First-principles data

compound & symmetry & system & theory & remark & result & experimental value \\
\hline
orthorhombic Ir2S3 & No. 60 & Co replacing Ir, 1 in 16 & r2SCAN+rVV10 & - & ΔE_sub 0.11 eV & - \\
monoclinic Bi4GeSe8Sn & No. 8 & sheet, 1 layer & HSE06+D3(BJ) & - & calculated minimum vertical band gap 0.521 eV & - \\
Ba2UNiO6 & Fm-3m & Cl substituting for O, 1 in 18 & PBEsol & - & net spin magnetic moment per cell 7 μB; max. atomic spin moment ms 1.470 μB & - \\
Hf5S6Se4 & C2/m & - & r2SCAN+D3(BJ) & - & lattice parameter along the a axis 13.59 Å; b lattice parameter 3.680 Å; c-axis lattice parameter 14.18 Å; density ρ 6.565 g/cm^3; average nearest-neighbour interatomic distance 2.566 Å; lattice parameter β (conventional cell) 91.77 degrees & - \\
Cs2K2ZnSb2 & R-3m & Ge substituting for Sb, 1 in 8 & LDA & - & net spin magnetic moment per cell 1 μB; max. atomic spin moment ms 0.604 μB & - \\
MnV2S6 & C2/m & sheet, 2 layers & rVV10 & doubtful & average DOS within approximately ±0.2 eV of the Fermi level 0.388 states/eV per atom; spin polarization near EF -45.07 %; max. atomic spin moment ms 1.845 μB & - \\
rhombohedral TeZn & No. 166 & neutral Zn vacancy, 28-atom cell & DD-r2SCANH & - & calculated largest gap near EF 1.536 eV; max. atomic spin moment ms 0.185 μB & undoped TeZn (F-43m): band gap 2.3 eV (300 K) \\
AgCuGa4 & P4/mmm & (101) surface, 6.8 Å film & PBEsol & - & average DOS within approximately ±0.2 eV of the Fermi level 0.411 states/eV per atom & - \\
BaAu2Si & I41/amd & (110) surface, 3.8 Å film & LDA & - & VBM depth below vacuum 3.70 eV & - \\
NbMnRuIr & F-43m & (110) surface, 6.5 Å film & PBEsol & - & average nearest-neighbour interatomic distance 2.593 Å; film thickness t from the outermost nuclear positions 4.635 Å; shortest interatomic distance d_min 2.514 Å & - \\
cubic NNa3 & No. 221 & neutral Na vacancy, 32-atom cell, N-rich & r2SCAN+D3(BJ) & doubtful: it includes the strain energy of another functional's geometry & energy of formation 2.26 eV & - \\
tetragonal CCoEr & No. 131 & - & PBEsol & - & net magnetic moment μ 1.05 μB/atom & - \\
rhombohedral Cu3KP2Rb2 & No. 166 & - & PBEsol & - & average volume per atom 24.3 Å^3/atom & - \\
orthorhombic AgAu2 & No. 63 & - & PBEsol & - & average DOS within approximately ±0.2 eV of the Fermi level 0.292 states/eV per atom & - \\
Ti6ZnTe2 & P-62m & - & PET-MAD-S 1.6 (machine-learned potential) & without LO-TO splitting & top zone-centre optical mode 311 cm-1 & - \\
Ag5Se2S & Imm2 & (100) surface, 4.4 Å film & PBEsol & doubtful: the cells may differ in a second way, such as a distortion that only some of them made, so their differences needn't come from the stated change & surface energy per unit area 0.16 J m⁻² & - \\